Calculated properties

clean (100) face of TiN versus amorphous Si₃N₄ carrying 4.3 NH₂ and 4.3 NH groups per square nanometer, initial uptake of tricarbonyl(1,3-cyclohexadiene)ruthenium after the inhibitor acetylacetone (enol) (100 Pa; a layer with a one-molecule gap in each cell wherever it stays), precursor pressure at the surface 10 Pa
functional: transition-state theory on r²SCAN+rVV10 (no better than guessing on published processes)
remark: this method missed its lab check on sticking probabilities; first steps on ideal surfaces, not a film's selectivity; one patch of a glass that a learned potential made; the slab has a lower form; this approach missed its lab check on selectivity; uptake on TiN(100) may be too low
log10 of the uptake rate on TiN(100) over that on Si3N4 (150 °C): -6.9
log10 of the uptake rate on TiN(100) over that on Si3N4 (250 °C): -5.8
log10 of the uptake rate on TiN(100) over that on Si3N4 (350 °C): -5.1